compound & space group & theory & result \\
\hline
Fe2Ba2OSe2F2 & I4/mmm & CHGNet 0.3.0 (machine-learned potential) & elastic constant C44 19.83 GPa; Poisson's ratio νH in the Hill approximation 0.348; longitudinal acoustic velocity (polycrystalline average) 3.655 km/s; aggregate shear-wave velocity VS 1.764 km/s; θD from the mean sound velocity 217.2 K \\
Cu3Te2 & Cmcm & BEEF-vdW & mean atomic volume 19.8 Å^3/atom \\